Computed values

## NbWCd2N4 [P-6m2], at 10 GPa
DFT (LDA) results
cell volume per atom: 10.8 Å3/atom

## Ti4Sn3SrO12 [Amm2], -1% uniaxial strain along [010]
DFT-r2SCAN results
cell volume per atom: 13.4 Å3/atom

## Pt3Cr2 [I4/mmm]
SevenNet-l3i5 (machine-learned potential) results
cell volume per atom: 14.1 Å3/atom

## UOsGa5 [P4/mmm]
MACE-MPA-0 (machine-learned potential) results
cell volume per atom: 18.6 Å3/atom